Calculated properties

According to HSE, orthorhombic RuCu$_{2}$ (#71) (remark: doubtful: it includes the strain energy of another functional's geometry) has an E$_{form}$ of 0.36 eV atom⁻¹.
At the GLLB-SC level, trigonal TiSi$_{3}$C$_{4}$ (#156) shows an electron band mass of 1.09 mₑ.
At the GGA-PBEsol level, NaBeAs (P-6m2) (on the lattice of NaBeP) shows a frequency of the lowest Γ-point optical mode (negative values denote imaginary frequencies) of 142.1 cm⁻¹.
At the r²SCAN level, rhombohedral Sn$_{4}$GeSi$_{3}$ (#160) ([1-100]–[0001] shear strain: +6.75%) shows a density of states within about 0.2 eV of the Fermi energy of 0.171 states/eV per atom, an elastic strain energy of 11.66 meV per atom and a τ$_{shear}$ of 2.065 GPa.